* HfPd3 on ZnO(0001): DFT-r2SCAN areal energy density of the interface 0.33 J/m2